DFT results

WMoS2Se2 in Cm was studied in r2SCAN+D3(BJ), where its m_h* (harmonic average over directions) equals 0.777 m_0.

rhombohedral GeSi5C5Sn in No. 146 ((0001) biaxial strain, ε_∥ = +2%, ε_⊥ = 0) was studied in DFT-PBEsol, where its m_h* (harmonic average over directions) equals 0.638 m_0, its ΔE vs. the undeformed cell equals 13.68 meV atom⁻¹ and its average in-plane stress (tensile positive) equals 8.159 GPa.

Within DFT-PBE, monoclinic scandium copper indium oxide ScCu3In2O6 in No. 12 (uniaxial [100] strain of -2.25%, laterally clamped) (remark: doubtful) is found to have a m_h* (harmonic average over directions) of 3.247 m_0 and a ΔE vs. the undeformed cell of 7.250 meV atom⁻¹.

orthorhombic tungsten molybdenum selenide W3MoSe8 in No. 44 (-3% (010) biaxial strain) was studied in GFN1-xTB (tight binding), where its m_h* (harmonic average over directions) equals 1.193 m_0.

monoclinic magnesium zinc oxide MgZn7O8 in No. 6 (under uniaxial strain of -1% in the [001] direction) was studied in DFT-PBE, where its m_h* (harmonic average over directions) equals 0.554 m_0, its ΔE vs. the undeformed cell equals 0.428 meV atom⁻¹ and its σ_uniaxial (tensile > 0) equals -1.166 GPa.

GaAl4P5 in Imm2 was studied in SCAN, where its m_h* (harmonic average over directions) equals 0.335 m_0.

Within DFT-PBEsol, rhombohedral scandium indium nitride Sc3In2N5 in No. 166 (-3% (0001) biaxial strain) is found to have a m_h* (harmonic average over directions) of 0.399 m_0, a ΔE vs. the undeformed cell of 32.27 meV atom⁻¹ and an average in-plane stress (tensile positive) of -15.14 GPa.

Within GLLB-SC, InAl4BN6 in P3m1 is found to have a m_h* (harmonic average over directions) of 0.847 m_0.